Computed values

Task: estimate the r2SCAN result for InWO (P$\bar{3}$).
Answer: crystallographic density D$_{x}$ 10.15 g/cc, energy above the convex hull of competing phases 103 meV/atom, cohesion energy 5.35 eV/atom and Fermi-level density of states 0.25 per eV per atom

Q: What does r2SCAN+rVV10 give for Pb$_{2}$S (P6$_{3}$/mmc)?
A: The crystallographic density D$_{x}$ is 9.23 g/cc, the energy above the convex hull of competing phases is 238 meV/atom, the cohesion energy is 3.30 eV/atom and the Fermi-level density of states is 0.44 per eV per atom.

Task: estimate the rev-vdW-DF2 result for RbK2I2 (P4/nmm).
Answer: crystallographic density D$_{x}$ 2.61 g/cc, energy above the convex hull of competing phases 34 meV/atom and Fermi-level density of states 0.22 per eV per atom

Task: estimate the r2SCAN+rVV10 result for Cu$_{4}$CrSe$_{5}$ (P$\bar{3}$m1).
Answer: crystallographic density D$_{x}$ 5.97 g/cc, energy above the convex hull of competing phases 38 meV/atom, cohesion energy 3.71 eV/atom and Fermi-level density of states 0.55 per eV per atom

Q: What does r2SCAN+rVV10 give for Nb$_{2}$MoO$_{7}$ (I4mm)?
A: The crystallographic density D$_{x}$ is 5.03 g/cc, the energy above the convex hull of competing phases is 175 meV/atom and the cohesion energy is 6.47 eV/atom.

Task: estimate the r2SCAN result for VTcO4 (I41md).
Answer: crystallographic density D$_{x}$ 5.65 g/cc, energy above the convex hull of competing phases -4 meV/atom and cohesion energy 5.85 eV/atom

Q: What does r2SCAN+U give for CrGeMoO$_{6}$ (P$\bar{4}$2$_{1}$m)?
A: The crystallographic density D$_{x}$ is 5.73 g/cc and the energy above the convex hull of competing phases is 18 meV/atom.

Q: What does r2SCAN give for Ba3ZnTiN4 (Pnna) (no spin)?
A: The crystallographic density D$_{x}$ is 5.83 g/cc and the cohesion energy is 4.50 eV/atom.

Q: What does r2SCAN+U give for CuMn$_{2}$O$_{4}$ (Imma)?
A: The crystallographic density D$_{x}$ is 5.36 g/cc, the energy above the convex hull of competing phases is 25 meV/atom and the Fermi-level density of states is 0.01 per eV per atom.
In the lab, CuMn2O4 (Fd-3m) shows a density of 5.01 g/cm³.

Task: estimate the r2SCAN result for LiV$_{3}$O$_{4}$ (I4$_{1}$32).
Answer: crystallographic density D$_{x}$ 5.04 g/cc, cohesion energy 5.78 eV/atom and Fermi-level density of states 0.197 per eV per atom

Q: What does r2SCAN give for In$_{2}$Ge$_{3}$O$_{2}$ (P$\bar{4}$2$_{1}$m)?
A: The crystallographic density D$_{x}$ is 5.42 g/cc and the cohesion energy is 4.02 eV/atom.

Q: What does r2SCAN give for CoMnS$_{2}$ (R3m)?
A: The crystallographic density D$_{x}$ is 3.79 g/cc, the energy above the convex hull of competing phases is 21 meV/atom and the cohesion energy is 4.26 eV/atom.